r2SCAN+rVV10 predicts that the band of the O-H stretch of hydrogen-bonded OH bonded to Si (one mode per cell) at the reacting site after the step O-HfCl3* + MeNH2 → O-HfCl2(NHMe)* + HCl (earlier: HfCl4 binds at O-H and loses Cl as HCl) on Q³ α-cristobalite SiO2(101) surface (4.9 SiOH nm⁻²) (1.6 nm² cell) (remark: not checked against measurements; the product may have lower forms) has an IIR per cell (E ⊥ surface) of 300 km/mol.
DFT (PBEsol) predicts that the band of the twist of SiH2 bonded to two Ge (one mode per cell) at the reacting site before the step SiH2* → SiH* + H* (bridging neighbouring atoms of two dimers in one row (Ge and Ge)) on Si(001)-2×1 without spectator adsorbates (2.4 nm² cell) (remark: not checked against measurements) has an IIR per cell (E ⊥ surface) of 0.0 km/mol.
DFT (PBEsol) predicts that the band of the bend of OH bonded to Ga (the higher in wavenumber of 2 such; one mode per cell) at the reacting site before the step O-H* + TiCl4 → O-TiCl3* + HCl on a-InGaZnO4 surface at a coverage of 6.9 OH/nm² (1.2 nm² cell) (remark: not checked against measurements; one small patch, and a learned potential made the glass; rough, from few k-points) has an IR band intensity per simulation cell (sum over both field directions parallel to the surface) of 97 km/mol.
rev-vdW-DF2 predicts that the band of the antisymmetric W-F stretch of F bonded to W (one mode per cell) at the reacting site after the step WF6 → WF5* + F* on Ru(0001)-(2×2)-O (hcp hollow, 1/4 ML) (1.0 nm² cell) (remark: not checked against measurements; the product may have lower forms) has an IIR per cell (E ⊥ surface) of 3.0 km/mol.
DFT (PBEsol) predicts that the band of the Mo-O stretch of O bonded to Mo (one mode per cell) at the reacting site after the step O-H* + MoF6 → O-MoF5* + HF on hydroxylated monoclinic HfO2(-111) slab carrying 2.3 bridging and 2.3 terminal OH groups per square nanometer (1.3 nm² cell) (remark: not checked against measurements; other bonds also changed, which the equation doesn't show; the product may have lower forms) has an IIR per cell (E ⊥ surface) of 7.5 km/mol.
DFT (PBEsol) gives the band of the Ru-C stretch of CH bonded to two C and Ru (mixed with the skeletal bend at CH bonded to two C and Ru; the higher in wavenumber of 2 such; one mode per cell) at the reacting site after the step Ru(chd)(CO)3 → Ru(chd)(CO)2* + CO (chd = 1,3-cyclohexadiene) on hydroxylated α-Al2O3(0001), with 15.3 bridging OH per nm² (1.4 nm² cell) (remark: not checked against measurements; the product may have lower forms; less sure, as it couples to atoms that were held) an IIR per cell (E ⊥ surface) of 0.1 km/mol.
DFT (PBEsol) predicts that the band of the antisymmetric Mo-O stretch of O bonded to Mo (one mode per cell) at the reacting site after the step O-H* + MoO2Cl2 → O-MoO2Cl* + HCl on Si0.5Ge0.5(100) bearing OH at the Si end and H at the Ge end of each dimer, zigzagging along the dimer row (1.2 nm² cell) (remark: not checked against measurements; one random arrangement of the alloy; the product may have lower forms) has an IIR per cell (E ⊥ surface) of 0.7 km/mol.
r2SCAN+rVV10 predicts that the band of the wag of NH2 bonded to Hf and Si (the higher in wavenumber of 2 such; one mode per cell) at the reacting site after the step N-H* + N-Hf(NH2)3* → (N)2Hf(NH2)2* + NH3 (earlier: HfCl4 binds at N-H and loses Cl as HCl, then NH3 replaces the grafted group's Cl with NH2, releasing HCl (three times)) on β-Si3N4(0001) with 6.0 NH2/nm² and 6.0 NH/nm² (1.5 nm² cell) (remark: not checked against measurements; the product may have lower forms) has an IIR per cell (E ⊥ surface) of 0.9 km/mol.
DFT (PBEsol) predicts that the band of the torsion of OH bonded to Al (one mode per cell) at the reacting site after the step O-H* + SiMe3(NMe2) → O-SiMe3* + HNMe2 on OH/H-terminated AlN(10-10) (one OH on each surface Al, one H on each surface N) (0.9 nm² cell) (remark: not checked against measurements; the product may have lower forms; less sure, as it couples to atoms that were held) has an IIR per cell (E ⊥ surface) of 6.3 km/mol.
DFT (PBEsol) predicts that the band of the Ge-H stretch of GeH bonded to three Ge (4 modes per cell) at the reacting site after the step Ge-H* + MoO2Cl2 → Ge-MoO2Cl* + HCl on Ge(111) with a full monolayer of H in on-top sites (1.2 nm² cell) (remark: not checked against measurements; the product may have lower forms) has an IIR per cell (E ⊥ surface) of 30 km/mol.
DFT (PBEsol) predicts that the band of the antisymmetric deformation of CH3 bonded to N (the higher in wavenumber of 2 such; 2 modes per cell) at the reacting site after the step SiMe3(NMe2) → SiMe3* + NMe2* on clean Mo(110) surface (1.1 nm² cell) (remark: not checked against measurements; the product may have lower forms) has an IIR per cell (E ⊥ surface) of 5.0 km/mol.
r2SCAN+rVV10 predicts that the band of the antisymmetric C-H stretch of CH3 bonded to Al and Ir (the lower in wavenumber of 2 such; one mode per cell) at the reacting site before the step Cl* + AlMe2* → AlMe2Cl (earlier: AlMe2Cl monomer dissociates at its bond to Cl) on clean Ir(111) surface (1.0 nm² cell) (remark: not checked against measurements) has an IIR per cell (E ⊥ surface) of 0.0 km/mol.